Calculated properties

Formula	Space group	Case	Theory	Direction-independent on-site spring constant k of cobalt [eV/Å²]
diamond-cubic germanium	Fd-3m	interstitial cobalt atom, q = +1, spin state 2S = 2	r²SCAN	2.9